DFT results

Compound, System, Method, Remark, Result
amorphous SiOCN with 11% H (modelled as Si40O40N18C10H14), "one Kr atom, at one cell's bottleneck, in a ring of 9 Si, 2 C, 4 N and 3 O atoms, centred 1.82 Å from the nearest atom of the undisturbed glass, closest contact Kr to H 2.44 Å", transition-state theory on r2SCAN+rVV10, not checked against measurements; the glass is a bond-switching model; uncertain by an order of magnitude or more; a real film may be far more permeable, base-10 logarithm of the gas permeability of that cell in mol/(m·s·Pa) at 200 °C in the dilute limit -32.9; base-10 logarithm of the gas permeability of that cell in mol/(m·s·Pa) at 400 °C in the dilute limit -27.4
hydrogenated amorphous silicon carbonitride (SiCN:H) with 39% H (modelled as Si36N22C28H54), one CO2 molecule, transition-state theory on PBE0-D3(BJ) on r2SCAN+rVV10 geometries, "not checked against measurements; the glass is a bond-switching model; may hold only below about 10^4 Pa; for the intact gas, which may also react with the glass; uncertain by an order of magnitude or more; a real film may be far more permeable; in some cells the top is approximate, as no saddle converged", "log10 of the permeability coefficient in mol/(m·s·Pa) at infinite dilution and 25 °C, median over 5 simulation cells -19.9"